Computed values

amorphous SiO2 with a surface concentration of 1.4 free –OH sites/nm², etch step (*O)2Si(OH)2 + H2O(g) → (*O)Si(OH)3 + *OH (H2O breaking the Si-O back bond; once the site has reacted with 1 H2O), Si site, reactant r(Si-O) = 1.61, 1.63, 1.63, 1.64 Å, rupture of the 1.61 Å bond, A_cell = 1.45 nm²; r²SCAN+rVV10 (remark: this method missed its lab check on barriers; one patch of a glass that a learned potential made; one site of one small amorphous model; the surface is metastable, as it has a lower form); E(TS) − E(adsorbed reactants): 1.58 eV; transition state energy E_TS referenced to the free reactants: 0.85 eV; backward barrier: 1.29 eV
Ge(100)-(2×1), with one H on each dimer atom, etch step (*Ge)2GeCl2 → the surface without it + GeCl2(g) (GeCl2 leaving; once the site has reacted with 1 HCl), 1.28 nm² cell; RPBE//r²SCAN+rVV10 (remark: r2SCAN+rVV10 missed its lab check on barriers; the saddle may be that of another motion); activation energy E_a: 0.95 eV; activation energy of the reverse reaction starting from the adsorbed products: -0.16 eV; effective barrier (largest energy rise from an earlier to a later state along the pathway, including desorption): 1.11 eV